Computed values

DFT (r2SCAN) predicts that dilute vanadium at the Ta position in θ-tantalum(III) nitride [P-6m2] has a ΔH_soln (at solute saturation) of 0.27 eV and a volume change ΔV of -3.8 Å³ per solute atom.
DFT (r2SCAN) gives dilute O_N in C3NTa4 [Pm-3m] a ΔH_soln (at solute saturation) of 1.11 eV and a volume change ΔV of 1.9 Å³ per solute atom.
DFT (r2SCAN) predicts that a dilute Mo solute in D023-ZrGa3 [I4/mmm] (remark: it replaces Zr) has a ΔH_soln (at solute saturation) of 1.05 eV and a volume change ΔV of -8.7 Å³ per solute atom.
DFT (r2SCAN) predicts that a dilute Mn solute in S4V5 [I4/m] (remark: it replaces V) has a ΔH_soln (at solute saturation) of 0.97 eV, a volume change ΔV of 2.9 Å³ per solute atom and a magnetic moment m of the solute of 3.4 μ_B.
DFT (r2SCAN) gives a dilute Ru solute in C14 Laves phase Cu3Mg2Si (remark: it replaces Cu) a ΔH_soln (at solute saturation) of 0.54 eV and a volume change ΔV of 3.4 Å³ per solute atom.
DFT (r2SCAN) gives a dilute Rh solute in OTi3 [P-31c] (remark: it replaces Ti) a ΔH_soln (at solute saturation) of 2.11 eV and a volume change ΔV of 0.9 Å³ per solute atom.
DFT (r2SCAN) gives dilute Ti_Ir in rutile iridium(IV) oxide a ΔH_soln (at solute saturation) of 0.49 eV and a volume change ΔV of -0.5 Å³ per solute atom.
DFT (r2SCAN) predicts that a dilute As solute in ordered Sn0.75Ge0.25 [P-4m2] (remark: it replaces Sn) has a ΔH_soln (at solute saturation) of 0.30 eV and a volume change ΔV of -4.6 Å³ per solute atom.
DFT (r2SCAN) predicts that dilute C_Ge in niobium digermanide [P6222] has a ΔH_soln (at solute saturation) of 3.94 eV and a volume change ΔV of -6.9 Å³ per solute atom.
DFT (r2SCAN) predicts that a dilute Cu solute in yttrium dodecaboride [Fm-3m] (remark: it replaces Y) has a ΔH_soln (at solute saturation) of 2.71 eV, a volume change ΔV of -1.1 Å³ per solute atom and a strongest impurity–vacancy binding energy (vacancy on a neighbouring site) of 0.66 eV.
DFT (r2SCAN) gives a dilute Se solute in Al3TiN4 [Pm-3m] (remark: it replaces N) a ΔH_soln (at solute saturation) of 5.86 eV and a volume change ΔV of 16.5 Å³ per solute atom.
DFT (r2SCAN) gives a dilute Cu solute in aluminium diboride [P6/mmm] (remark: it replaces Al) a ΔH_soln (at solute saturation) of 1.08 eV and a volume change ΔV of -0.4 Å³ per solute atom.
DFT (r2SCAN) predicts that a dilute Si solute in C7V8 [P4332] (remark: it replaces V) has a ΔH_soln (at solute saturation) of 3.01 eV and a volume change ΔV of -0.6 Å³ per solute atom.
DFT (r2SCAN) predicts that a dilute Mn solute in Ru9Zn7Sb8 [Fm-3m] (remark: it replaces Zn) has a ΔH_soln (at solute saturation) of -0.15 eV, a volume change ΔV of 0.6 Å³ per solute atom and a magnetic moment m of the solute of 3.1 μ_B.
DFT (r2SCAN) gives a dilute Al solute in NiPt3 [P4/mmm] (remark: it replaces Ni) a ΔH_soln (at solute saturation) of 0.13 eV and a volume change ΔV of 1.5 Å³ per solute atom.
DFT (r2SCAN) predicts that a dilute Cr solute in AlN4Ti3 [Pm-3m] (remark: it replaces Al) has a ΔH_soln (at solute saturation) of -1.79 eV, a volume change ΔV of -0.8 Å³ per solute atom and a magnetic moment m of the solute of 1.0 μ_B.